Computed values

Crystal  System  Method  Remark  Result
Ru self-diffusion along the coincidence interface of Ru(0001) with TiN(001)  16:11 heterointerface supercell, azimuthal angle 4.3°, misfit strain of 3.1% and -0.2% accommodated in TiN  PBEsol  the same calculation in r2SCAN missed its lab check; an idealized interface  E_m(V_Ru) along [2-1-10] 2.12 eV; E_m(V_Ru) along [01-10] 2.12 eV; E_m(Ru_i) along [2-1-10], self-interstitial 0.97 eV; E_m(Ru_i) along [01-10], self-interstitial 0.97 eV
Ru self-diffusion along the Σ7 (21-30)[0001] symmetric tilt grain boundary in hcp Ru  -  RPBE  the same calculation in r2SCAN missed its lab check  E_m(V_Ru) along [0001] 1.09 eV; E_m(V_Ru) along [4-510] 1.83 eV; E_m(Ru_i) along [0001], self-interstitial 0.70 eV
Ru self-diffusion along the coincidence interface of Ru(0001) with Ti(0001)  surface cell ratio 16:13, misorientation 13.9°, Ti strain ε1 = 2.2%, ε2 = 2.2%  RPBE  the same calculation in r2SCAN missed its lab check; an idealized interface; metastable, as the host can rebuild around the defect  E_m(V_Ru) along [2-1-10] 1.23 eV; E_m(V_Ru) along [01-10] 1.23 eV; E_m(Ru_i) along [2-1-10], self-interstitial 0.61 eV; E_m(Ru_i) along [01-10], self-interstitial 0.61 eV